Computed values

r²SCAN gives orthorhombic La3Rh4P4 (Immm) a C44 of 69.6 GPa, a C55 of 65.8 GPa and a C66 of 81.3 GPa.
r²SCAN predicts that monoclinic In2Ga3Bi (C2/m) (remark: elastically unstable) has a C44 of -2.1 GPa, a C55 of 2.4 GPa, a C66 of 3.0 GPa, a C15 of 1.8 GPa, a C25 of 1.3 GPa and a C35 of 5.7 GPa.
r2SCAN+rVV10 predicts that monoclinic AgSeS2O8 (C2/m) has a C11 of 41.0 GPa, a C12 of 13.1 GPa, a C13 of 14.2 GPa, a C22 of 154 GPa, a C23 of 35.0 GPa and a C33 of 45.1 GPa.
r²SCAN predicts that hexagonal Hf6RuIn2 (P-62m) has a C11 of 168 GPa, a C12 of 108 GPa, a C13 of 79.9 GPa, a C33 of 179 GPa and a C44 of 71.8 GPa.
r²SCAN predicts that tetragonal Sc4AsSe4 (I4/m) has a C16 of -12.2 GPa.
r²SCAN predicts that tetragonal Sc4RuPt3 (P4/mmm) has a C11 of 215 GPa, a C12 of 105 GPa, a C13 of 146 GPa, a C33 of 154 GPa, a C44 of 60.7 GPa and a C66 of 62.7 GPa.
r²SCAN gives SmAgS2 (P43212) a C11 of 106 GPa, a C12 of 76.3 GPa, a C13 of 29.4 GPa, a C33 of 50.8 GPa, a C44 of 15.7 GPa and a C66 of 46.9 GPa.
r2SCAN+rVV10 gives orthorhombic Sr2MgAsP (Cmc2_1) a C11 of 102 GPa, a C12 of 27.8 GPa, a C13 of 28.8 GPa, a C22 of 77.9 GPa, a C23 of 30.9 GPa and a C33 of 69.9 GPa.
r²SCAN gives Ba2Ag5GaAl4 (Amm2) a C11 of 117 GPa, a C12 of 32.6 GPa, a C13 of 44.4 GPa, a C22 of 95.2 GPa, a C23 of 44.4 GPa and a C33 of 94.9 GPa.
r²SCAN predicts that parkerite-type Rh3Bi2S2 has a C46 of -7.9 GPa.
r2SCAN+rVV10 gives orthorhombic CuSbSe3 (Cmc2_1) (remark: elastically unstable) a C44 of -4.5 GPa, a C55 of 26.1 GPa and a C66 of 8.6 GPa.
r²SCAN gives rhombohedral Zr3Rh4 (R-3) a C11 of 248 GPa, a C12 of 156 GPa, a C13 of 135 GPa, a C33 of 276 GPa, a C44 of 7.9 GPa and a C14 of -1.1 GPa.
r2SCAN+rVV10 predicts that rhombohedral MgHPO3·6H2O (R3) has a C11 of 75.3 GPa, a C12 of 42.5 GPa, a C13 of 27.2 GPa, a C33 of 40.3 GPa, a C44 of 10.8 GPa and a C14 of -1.3 GPa.
r²SCAN gives monoclinic Th2(BO4)(PO4) (P2_1/c) a C46 of -6.9 GPa.
r2SCAN+rVV10 gives tetragonal K4OBr2 (I4/mmm) a C11 of 44.2 GPa, a C12 of 5.5 GPa, a C13 of 9.3 GPa, a C33 of 42.8 GPa, a C44 of 5.6 GPa and a C66 of 8.5 GPa.
r²SCAN predicts that orthorhombic Ba6MgPd (Amm2) has a C44 of 2.2 GPa, a C55 of 3.7 GPa and a C66 of 5.9 GPa.
r²SCAN gives NbRhPdPt (I-4m2) a C11 of 327 GPa, a C12 of 216 GPa, a C13 of 203 GPa, a C33 of 366 GPa, a C44 of 136 GPa and a C66 of 156 GPa.
r²SCAN gives triclinic Rb2MoAs2O9 (P-1) a C44 of 18.7 GPa, a C55 of 17.5 GPa, a C66 of 14.2 GPa, a C14 of 5.3 GPa, a C15 of 0.6 GPa and a C16 of 4.9 GPa.
r2SCAN+rVV10 predicts that monoclinic Rb3FeS3 (P2_1/c) has a C46 of -2.4 GPa.
r²SCAN gives Tm2CdGe2 (P4/mbm) a C11 of 129 GPa, a C12 of 60.3 GPa, a C13 of 61.2 GPa, a C33 of 144 GPa, a C44 of 76.8 GPa and a C66 of 61.8 GPa.
r²SCAN gives BiNbSe2 (R-3m) a C11 of 114 GPa, a C12 of 39.4 GPa, a C13 of 34.6 GPa, a C33 of 152 GPa, a C44 of 3.3 GPa and a C14 of 1.5 GPa.
r²SCAN gives Mn6GaSnC2 (P4/mmm) a C11 of 229 GPa, a C12 of 33.5 GPa, a C13 of 43.6 GPa, a C33 of 235 GPa, a C44 of 52.0 GPa and a C66 of 46.2 GPa.
r²SCAN gives Ca4MgAl2Si3O14 (P1) a C45 of 0.6 GPa, a C46 of -0.2 GPa and a C56 of 0.6 GPa.
r²SCAN gives tetragonal TaRhPd6 (I4/mmm) a C11 of 278 GPa, a C12 of 185 GPa, a C13 of 164 GPa, a C33 of 278 GPa, a C44 of 106 GPa and a C66 of 118 GPa.